When vanadium (V, which isn't a vacancy) on Al's site in α-Al2O3 (R-3c) (net spin 1 μB at charge +1 and 2 μB at charge 0) is calculated with r2SCAN (remark: this method missed its lab check), the E(+/0) - E_VBM is 2.24 eV and the E_CBM - E(+/0) is 4.91 eV.

When substitutional Re on the Sn site in freestanding 1T-SnS2 monolayer is calculated with r2SCAN+rVV10 + spin-orbit coupling (remark: such values missed their lab check), the E(0/−) - E_VBM is 1.64 eV, the E_CBM - E(0/−) is 0.32 eV, the CTL (0/-1) w.r.t. vacuum is -5.47 eV, the E(−/2−) - E_VBM is 2.46 eV, the E_CBM - E(−/2−) is -0.50 eV and the CTL (-1/-2) w.r.t. vacuum is -4.65 eV.